Relaxed structures from a DFT study of the reaction TiCpCl3* → Ti(cyclo[CCHCHCHCH])Cl3* + H* on Si-terminated C54-TiSi2(111) precovered with 5.1 I per nm²

They can include metastable forms and reference structures, such as a clean host or a free molecule. Learned potentials proposed many of the starting structures, and made any amorphous part.

A slab (I7Si48Ti24), relaxed in rev-vdW-DF2 with the first 30 atoms held:
79
Lattice="11.8869 0 0 -3.2621 11.4608 0 0 0 27.5" pbc="T T F"
Si 0.07 2.651 6
Si 6.014 2.651 6
Si 2.945 6.471 6
Si 8.889 6.471 6
Si -0.123 10.292 6
Si 5.82 10.292 6
Si 3.042 1.896 6.934
Si 8.986 1.896 6.934
Si -0.026 5.716 6.934
Si 5.917 5.716 6.934
Si 2.849 9.536 6.934
Si 8.792 9.536 6.934
Ti 5.072 0.384 7.256
Ti 11.016 0.384 7.256
Ti 2.004 4.204 7.256
Ti 7.947 4.204 7.256
Ti -1.065 8.024 7.256
Ti 4.879 8.024 7.256
Ti -0.968 3.448 8.19
Ti 4.975 3.448 8.19
Ti 1.907 7.269 8.19
Ti 7.85 7.269 8.19
Ti -1.162 11.089 8.19
Ti 4.782 11.089 8.19
Si 1.062 1.936 8.512
Si 7.005 1.936 8.512
Si 3.937 5.757 8.512
Si 9.88 5.757 8.512
Si 0.868 9.577 8.512
Si 6.812 9.577 8.512
Si 3.991 1.202 9.438
Si 9.909 1.228 9.429
Si 0.915 5.037 9.401
Si 3.791 8.854 9.449
Si 6.872 5.033 9.462
Si -2.169 8.842 9.472
Si 2.888 3.451 9.711
Si -0.153 7.291 9.732
Si 5.781 7.281 9.727
Si 2.743 11.098 9.709
Si 8.626 11.118 9.678
Si 8.868 3.477 9.753
Si -0.048 2.702 10.534
Si 2.798 6.536 10.503
Si -0.173 10.35 10.535
Si 5.925 2.699 10.565
Si 5.728 10.306 10.596
Si 8.792 6.507 10.665
Ti 4.805 4.975 11.048
Ti 2.023 1.192 11.071
Ti 7.967 1.157 11.136
Ti -1.024 5.005 11.052
Ti 1.808 8.804 11.114
Ti 7.754 8.801 11.193
Ti 4.929 0.372 11.873
Ti 10.909 0.37 11.961
Ti 1.932 4.188 11.999
Ti 7.825 4.185 12.019
Ti -1.203 8.004 11.971
Ti 4.794 8.086 11.986
Si -2.196 10.391 12.004
Si 6.738 6.472 12.074
Si 9.874 2.732 12.203
Si 0.854 6.541 12.234
Si 3.658 10.345 12.164
Si 3.941 2.688 12.26
Si 3.173 6.294 12.845
Si 6.275 2.262 12.922
Si 0.255 2.51 12.934
Si 0.077 10.162 12.922
Si 5.779 10.564 13.172
Si 9.56 5.594 13.256
I 8.792 8.039 14.11
I 0.2 0.41 14.737
I 2.928 3.536 14.756
I 7.091 3.672 14.901
I 4.411 7.434 14.851
I -1.131 5.014 15.435
I 5.132 11.078 15.616
